Calculated properties

Compound & Space group & Theory & Volume [Å^3/atom] \\
\hline
CdZn5S4Te2 & Cm, #8 & AM05 & 23.5 \\